* Ba2Cu2O3 (C2/m, No. 12): r2SCAN shear modulus 18 GPa, Young's modulus 48 GPa
* BiSbTe3 (P21/m), temperature: 300: r2SCAN+rVV10 lattice thermal conductivity along c at 300 K by the Boltzmann equation in r2SCAN 0.65 W/(m K) [measured: BiSbTe3 (R-3m): thermal conductivity 1 W/(m K) (lattice part, p-type)]
* Li3IrIn4 (101) surface (I4/mmm, No. 139): r2SCAN+rVV10 work function 3.5 eV
* LuMgCrS4 (Imma), (121) surface: r2SCAN (remark: may be polar) surface energy 0.8 J/m²
* Cu2NiTeO6 (I212121): r2SCAN+U (remark: without scattering by spins) lattice thermal conductivity along a at 300 K by the Boltzmann equation in r2SCAN+U 1.32 W/(m K), lattice thermal conductivity along b at 300 K by the Boltzmann equation in r2SCAN+U 1.33 W/(m K), lattice thermal conductivity along c at 300 K by the Boltzmann equation in r2SCAN+U 1.38 W/(m K), lattice thermal conductivity in its best direction at 300 K by the Boltzmann equation in r2SCAN+U 1.38 W/(m K), mean lattice thermal conductivity with one isotope of each element at 300 K by the Boltzmann equation in r2SCAN+U 1.34 W/(m K)
* Ti4TaN4 (I4/m, No. 87): r2SCAN (remark: with spin-orbit coupling) energy above competing phases 42 meV/atom
* Sn3Se3S (P21/m), (20-1) surface: r2SCAN+rVV10 (remark: perhaps lowered by a distortion) surface energy 0.3 J/m²
* Tb2MgS4 (I-42d, No. 122): r2SCAN (remark: 4f moments left out) net moment 0.0 μB per atom
* Sb2AsTe (R-3m, No. 166): r2SCAN+rVV10 bulk modulus 65 GPa
* HfCuSiAs (111) surface (P4/nmm, No. 129): PBEsol surface energy 1.6 J/m²
* Y3Te4 (Pbam, No. 55): r2SCAN shear modulus 26 GPa, Young's modulus 63 GPa
* Ba4Cu3Mn2O4S4 (Ibam): r2SCAN (remark: the magnetic order is undecided) largest atomic moment 3.70 μB, magnetisation 0.00 T, size of the spin polarisation at Fermi level 0.00 %, lead of parallel spins over the best other order -2 meV per magnetic atom